Simulation summary

GaHfN₂ (#12) by r²SCAN -> volume 13 A^3/atom
TiAlB₄ (#71) by r²SCAN -> volume 8 A^3/atom
Y₄CoSi₂ (#12) by r²SCAN -> volume 23 A^3/atom
La₂CuTi₄O₁₂ (#65) by HSE06 -> volume 12 A^3/atom
SrBiNbO₅ (#14) by r²SCAN -> volume 14 A^3/atom
CaYNiF7 (P21/m) by r2SCAN+U -> volume 13 A^3/atom
Ti₃SiO₆ (#1) by r2SCAN+U -> volume 11 A^3/atom
Co3Ge (P63/mmc) by r²SCAN -> volume 11 A^3/atom